Formula & Symmetry & Case & Functional & Result \\
\hline
WTa6 intermetallic & C2/m & - & DFT-PBEsol & mean density of states in a window of roughly ±0.4 eV centred on EF 1.153 states/eV per atom \\
Y9Al3N2 (yttrium aluminum nitride) & P-3m1 & neutral vacancy on the aluminum sublattice (V_Al) (site 2 of 2), 28-atom simulation cell, with respect to the elemental phases & DFT-r2SCAN & formation enthalpy 2.85 eV \\